Calculated properties

## Ti2N (space group R-3m, No. 166), P = 8 GPa
r²SCAN+SOC results
density of states within about 0.2 eV of the Fermi level: 0.786 states/eV per atom
mean Fermi velocity: 3.115 10⁵ m/s

## CsLuCdBr6 (space group P312)
DFT (PBEsol) results
bulk modulus: 13 GPa